DFT results

We ran PBE+D3(BJ) on Hg1 Mg2 O4 Sn1 (No. 160) and found that its density is 6.071 g/cm³, its mean distance to the nearest neighbour is 2.166 Å, its lattice constant a is 3.297 Å, its lattice constant c is 37.64 Å and its mean distance from the Sn site to its 6 nearest neighbours is 2.138 Å. We ran DFT (PBEsol) on Co1 Mn1 S1 (No. 129) and found that its density is 6.078 g/cm³ and its mean distance to the nearest neighbour is 2.276 Å.